{"formula": "magnesium- and tantalum-codoped wurtzite AlN, with 16.7% and 8.33% of cation sites occupied, respectively", "case": "(0001) film, biaxial strain ε = -2%, one quasi-random cation arrangement in an Al₃₆Mg₈Ta₄N₄₈ cell", "xc": "r2SCAN+rVV10", "mean in-plane Born effective charge of N (plane normal to c) [e]": -2.55, "Z*_33(N), mean, with axis 3 along c [e]": -2.71}